{"compound": "face-centered cubic Ar", "system": "pressure: 6 GPa", "method": "HSE06+D3", "m_e* [m_0]": 0.47, "observed": "Ar (solid, Fm-3m) at ambient pressure: electron mass = 0.5 m_e (from Wannier series of Xe impurity, impurity exciton spectra)"}
{"compound": "Ba2LaO6Sb", "space_group": "No. 148", "system": "under biaxial strain of -1% in the (0001) plane", "method": "rSCAN", "m_e* [m_0]": 0.68}
{"compound": "LuAgO2", "space_group": "P63/mmc", "method": "DFT-r2SCAN", "m_e* [m_0]": 0.52}
{"compound": "C4H5BrIN3", "space_group": "P-1", "method": "TASK", "remark": "doubtful", "m_e* [m_0]": 8.50}